DFT results

At the LDA level, CuAgAu₂O₄ (space group P2₁/m) (remark: doubtful: it includes the strain energy of another functional's geometry) shows an energy of mixing from AgAuO2 and CuAuO2 in the P21/m structure of 36.04 meV/atom.